Computed values

Within HSE06, L12 MnNi<sub>3</sub> (3 1 1) (6.3 Å thin film) (remark: doubtful: it includes the strain energy of another functional's geometry) is found to have a surface energy of 2.01 J/m².

Within PET-MAD-S 1.6 (machine-learned potential), the (110) surface of Ti5CN4 [I4/mmm] (8.4 Å film) is found to have a surface energy of 1.44 J/m².

Within MACE-MPA-0 (machine-learned potential), the (11-20) surface of KLuO2 [P63/mmc] (5.0 Å film) is found to have a surface energy of 1.15 J/m².

tetragonal Pd<sub>2</sub>CuIn (1 0 0) [I4/mmm, tetragonal] (6.1 Å thin film) was studied in optB88-vdW (remark: doubtful: it includes the strain energy of another functional's geometry), where its surface energy equals 1.36 J/m².

cubic HfRuSb (1 1 0) [F-43m, cubic] (4.4 Å thin film) was studied in PET-OMat-S (machine-learned potential), where its surface energy equals 1.29 J/m².

hexagonal Sr<sub>2</sub>NiCuP<sub>2</sub> (11-20) [P-6m2, hexagonal] (5.9 Å thin film) was studied in PBEsol, where its surface energy equals 1.16 J/m².

Within HSE03, the (001) surface of Ni5Si [Pmmn] (9.8 Å film) (remark: doubtful: it includes the strain energy of another functional's geometry) is found to have a surface energy of 1.88 J/m².

tetragonal WPt<sub>2</sub>Ni (1 0 0) [I4/mmm, tetragonal] (9.5 Å thin film) was studied in LDA (remark: doubtful: it includes the strain energy of another functional's geometry), where its surface energy equals 3.30 J/m².

Within MACE-MPA-0 (machine-learned potential), the (11-20) surface of NaGdSe2 [R-3m] (6.2 Å film) is found to have a surface energy of 0.77 J/m².

Within LDA, monoclinic RbBS<sub>3</sub> (0 0 1) [P2<sub>1</sub>/c, monoclinic] (11.2 Å thin film) (remark: doubtful: it includes the strain energy of another functional's geometry) is found to have a surface energy of 0.46 J/m².

The (110) surface of MoRu3Al2 [P4/mmm] (4.2 Å film) was studied in r2SCAN, where its surface energy equals 2.55 J/m².

The (100) surface of Nb2Al3 [C2/m] (10.4 Å film) was studied in PBEsol, where its surface energy equals 1.96 J/m².

tetragonal Cu<sub>2</sub>AlBS<sub>4</sub> (1 0 0) [I-4, tetragonal] (7.6 Å thin film) was studied in HSE06, where its surface energy equals 1.11 J/m².

Within HSE06, tetragonal LiAg<sub>3</sub>Cl<sub>4</sub> (1 0 0) [I-42m, tetragonal] (5.8 Å thin film) is found to have a surface energy of 0.30 J/m².

tetragonal Pd<sub>2</sub>AuGa<sub>2</sub> (1 0 0) [P4/mbm, tetragonal] (7.1 Å thin film) was studied in HSE03+SOC (remark: doubtful: it includes the strain energy of another functional's geometry), where its surface energy equals 1.40 J/m².

trigonal Mo<sub>2</sub>Al (10-11) [P-3m1, trigonal] (6.6 Å thin film) was studied in HSE12s (remark: doubtful: it includes the strain energy of another functional's geometry), where its surface energy equals 2.72 J/m².